{"compound": "trigonal ordered Sn0.5Ge0.5S2", "space_group": "P-3m1, trigonal", "method": "rev-vdW-DF2", "me* [m_0]": 0.39}